When dissociation of adsorbed SiH$_3$I into SiH$_2$I* and H* on Si-terminated CoSi$_2$(111) is calculated with rev-vdW-DF2 (remark: the saddle is mainly another motion than the bond's breaking), the d(Si–H) at the transition state for the bond being cleaved is 1.53 Å, the ν‡ (magnitude of the imaginary frequency, fixed slab) is 80 cm-1, the transition-state net Bader charge of the adsorbate is 0.01 e and the ZPVE correction to the forward barrier height is -0.04 eV.